DFT results

- Ga2AlP2As (P3m1, No. 156), C at the P position (C(P)) (site 3 of 4), substitution level 1/12: r2SCAN (remark: doubtful) substitution energy E_sub 3.06 eV
- (11-20) In3Al2Sb5 surface (R3m, No. 160), 6.8 Å thick: TASK ionization potential (IP) 4.91 eV